Mg3CdSSeTe2 (Pmm2); DFT (PBEsol) (remark: doubtful); harmonic average of the effective mass of holes over crystal directions 0.389 m0
BaPbAlTaO6 (#216); DFT (PBEsol); harmonic average of the effective mass of holes over crystal directions 0.850 m0; Voigt–Reuss–Hill shear modulus 101.6 GPa; E_Hill 256.9 GPa; frequency of the highest optical mode at Γ in the computed cell 797.1 cm^-1; mixing energy relative to Ba2AlTaO6 and Pb2AlTaO6 in the Fm-3m structure 1.633 meV per atom; VRH Poisson's ratio 0.264
ScLa2FeO6 (#148); DFT-LDA (remark: not the ground state); harmonic average of the effective mass of holes over crystal directions 1.108 m0; maximum spin magnetic moment on a single atom 4.099 Bohr magnetons
SnGe2O6 (#5); DFT (PBEsol) (remark: doubtful); harmonic average of the effective mass of holes over crystal directions 5.236 m0
Cs2Pb2Br5Cl (#139); DFT (PBEsol); harmonic average of the effective mass of holes over crystal directions 0.141 m0
Sc2AlInN4 (#8); DFT-LDA; harmonic average of the effective mass of holes over crystal directions 0.513 m0
Tl6TaNbS4Se4 (Cmm2); WC; harmonic average of the effective mass of holes over crystal directions 0.616 m0
Mg2PBr (#187); GLLB-SC; harmonic average of the effective mass of holes over crystal directions 0.775 m0
In2Te5 (I4/m); WC; harmonic average of the effective mass of holes over crystal directions 0.295 m0
HfSnSi2O8 (P1); DFT (PBE) (remark: doubtful); harmonic average of the effective mass of holes over crystal directions 3.485 m0
Zn5HgS4Se2 (#8); DFT (PBE); harmonic average of the effective mass of holes over crystal directions 0.279 m0; mixing energy relative to Hg3S2Se and Zn3S2Se in the Cm structure 4.726 meV per atom
YScInN3 (P2/m); DFT (PBEsol) (remark: doubtful); harmonic average of the effective mass of holes over crystal directions 0.413 m0
In3Ga3Al2N8 (#8); DFT (PBE); harmonic average of the effective mass of holes over crystal directions 0.398 m0
Cs2KScH6 (Fm-3m); AM05; harmonic average of the effective mass of holes over crystal directions 1.121 m0
LaY2NbO7 (#63); DFT (PBEsol); harmonic average of the effective mass of holes over crystal directions 1.918 m0
BeZnGe2As2P2 (#5); DFT (PBEsol); harmonic average of the effective mass of holes over crystal directions 0.182 m0; Voigt–Reuss–Hill shear modulus 51.00 GPa; E_Hill 126.0 GPa; frequency of the highest optical mode at Γ in the computed cell 547.0 cm^-1; mixing energy relative to ZnGeAsP and BeGeAsP in the I212121 structure 8.100 meV per atom; VRH Poisson's ratio 0.236
otavite (CdCO3) (R-3c); DFT (PBEsol); harmonic average of the effective mass of holes over crystal directions 1.641 m0
Ga2TeSe (#156); PBE+D3(BJ); harmonic average of the effective mass of holes over crystal directions 0.121 m0; Voigt–Reuss–Hill shear modulus 18.76 GPa; E_Hill 46.44 GPa; elastic stiffness coefficient c11 80.90 GPa; elastic stiffness coefficient c12 22.32 GPa
YScTaNbO8 (#3); DFT (PBEsol); harmonic average of the effective mass of holes over crystal directions 1.840 m0; mixing energy relative to YScTa2O8 and YScNb2O8 in the P2 structure -0.143 meV per atom
ZrSnSSe3 (Cm); DFT-LDA (remark: doubtful: the gap is so narrow that the bands may be inverted); harmonic average of the effective mass of holes over crystal directions 0.359 m0
NbAsO5 (#62); DFT (PBE) (remark: doubtful); harmonic average of the effective mass of holes over crystal directions 2.388 m0
Cs2PtCl3F3 (Fmm2); DFT (r2SCAN) (remark: doubtful); harmonic average of the effective mass of holes over crystal directions 2.917 m0
LuGaO3 (#161); DFT (PBEsol) (remark: doubtful); harmonic average of the effective mass of holes over crystal directions 4.707 m0
GeCSi4 (P-1); DFT (PBE) (remark: doubtful); harmonic average of the effective mass of holes over crystal directions 0.286 m0